r²SCAN+rVV10 predicts that ilmenite-type magnesium metagermanate (-0.5% uniaxial strain along [0001]) has an electron band mass of 0.35 mₑ.
SevenNet-l3i5 (machine-learned potential) gives Ag4AlGa3Te8 (C2, monoclinic) a G_VRH of 13.03 GPa, a polycrystalline Young's modulus (Hill) of 35.18 GPa, a Poisson's ratio (Hill) of 0.350, a polycrystalline P-wave velocity of 3.198 km/s, a v_t (polycrystal) of 1.535 km/s and a Θ_D (elastic) of 162.4 K.